Computed values

Calculations on As at the coincidence-site interface joining Mo(001) to TiN(001) (substitutional on Mo (2.6 Å from the interface plane, one solute per 0.79 nm²), 8:9 commensurate cells, misorientation 45°, TiN strains -0.7% and -0.7%) with r2SCAN (remark: not checked against measurements; an idealized interface, with no sites tried inside the TiN) yield a solute binding energy relative to a substitutional site in bulk Mo, negative if bound of -0.92 eV.

Calculations on Sn at the Σ11 (113)[1-10] symmetric tilt grain boundary in bcc Mo (substituting for Mo 2.3 Å from the boundary plane, one solute atom per 0.99 nm²) with r2SCAN (remark: this method missed its lab check) yield a solute binding energy relative to a substitutional site in bulk Mo, negative if bound of -0.46 eV.